formula & case & method & remark & standard free energy change ΔG° at 25 °C [kJ mol⁻¹] \\
\hline
aqueous conversion of [FeCl2(H2O)4] (octahedral, quintet) to [FeCl2(H2O)2] (tetrahedral, quintet) & balanced with H2O(l) & PBE0-D3(BJ)/SMD//B3LYP-D4 with no outer waters & not checked against measurements & -13.7 \\
aqueous conversion of [Bi(NH3)4(H2O)4]³⁺ (distorted dodecahedral, singlet) to [Bi(NH3)4(H2O)3]³⁺ (pentagonal bipyramidal, singlet) & balanced with H2O(l) & PBE0-D3(BJ)/SMD//B3LYP-D4 with no outer waters & not checked against measurements & -3.5 \\
aqueous conversion of [Co(C2H3O2)(OH)(H2O)4] (octahedral, quartet, ligand bound by 1 carboxyl O) to [Co(C2H3O2)(OH)(H2O)3] (trigonal bipyramidal, quartet, ligand bound by 1 carboxyl O) & balanced by liquid water; ligand, in any protonation state: acetate & ωB97M-V/SMD//B3LYP-D4 with no outer waters & not checked against measurements & -0.3 \\
the aqueous conversion of [Hg(NO3)(H2O)5]⁺ (octahedral, singlet, ligand bound by 1 O) to [Hg(NO3)(H2O)4]⁺ (octahedral, singlet, ligand bound by 2 O) & balanced by liquid water; ligand, in any protonation state: nitrate & PBE0-D3(BJ)/SMD//B3LYP-D4 with no outer waters & not checked against measurements & -7.8 \\
aqueous conversion of [NbO(H3SiO4)(OH)3(H2O)]⁻ (distorted octahedral, singlet, ligand bound by 1 O, protonated at O ×3) to [NbO(H2SiO4)(OH)2(H2O)]⁻ (octahedral, singlet, ligand bound by 2 O, protonated at O ×2) & balanced by liquid water; ligand, in any protonation state: silicate & LC-ωPBE-D3(BJ)/SMD//B3LYP-D4 with no outer waters & not checked against measurements & 10.2 \\
conversion of singlet octahedral [SnCl5(H2O)]⁻ to singlet trigonal bipyramidal [SnCl5]⁻ in aqueous solution & balanced with H2O(l) & PBE0-D3(BJ)/SMD//B3LYP-D4 with no outer waters & not checked against measurements & 12.9 \\
aqueous conversion of [InF3(H2O)4] (pentagonal bipyramidal, singlet) to [InF3(H2O)2] (trigonal bipyramidal, singlet) & balanced with H2O(l) & ωB97M-V/SMD//B3LYP-D4 with no outer waters & not checked against measurements & 1.8 \\
the aqueous conversion of C5H2F6O2 (singlet, closed by a hydrogen bond from an acidic OH to another of its oxygens, protonated at carbonyl O) to C5H2F6O2 (singlet, protonated at C) & ligand, in any protonation state: hexafluoroacetylacetonate & ωB97M-V/SMD//B3LYP-D4 with 12 explicit outer waters and a learned potential's vibrations & not checked against measurements; unsure by about 10 kJ/mol & 5.0 \\
aqueous conversion of [Si(C6H4NO2)(OH)4]⁻ (octahedral, singlet, ligand bound by 1 carboxyl O and 1 ring N) to [SiO(C6H4NO2)(OH)2]⁻ (tetrahedral, singlet, ligand bound by 1 carboxyl O) & balanced by liquid water; ligand, in any protonation state: picolinate & r2SCAN-D4/SMD//B3LYP-D4 with no outer waters & not checked against measurements & 6.4 \\
aqueous conversion of [CeCl(H2O)7]³⁺ (square antiprismatic, singlet) to [CeCl(H2O)9]³⁺ (bicapped square antiprismatic, singlet) & balanced with H2O(l) & LC-ωPBE-D3(BJ)/SMD//B3LYP-D4 with no outer waters & not checked against measurements & 50.6 \\
aqueous conversion of [Hf(C2H2O3)(OH)2(H2O)3] (pentagonal bipyramidal, singlet, ligand bound by 1 alcohol O and 1 carboxyl O) to [Hf(C2H3O3)(OH)3(H2O)] (octahedral, singlet, ligand bound by 1 alcohol OH and 1 carboxyl O, protonated at coordinated alcohol O) & balanced by liquid water; ligand, in any protonation state: glycolate & r2SCAN-D4/SMD//B3LYP-D4 with no outer waters & not checked against measurements & -9.7 \\
aqueous conversion of [MoO3F2(H2O)]²⁻ (distorted octahedral, singlet) to [MoO3F2]²⁻ (trigonal bipyramidal, singlet) & balanced with H2O(l) & r2SCAN-D4/SMD//B3LYP-D4 with no outer waters & not checked against measurements & -7.5 \\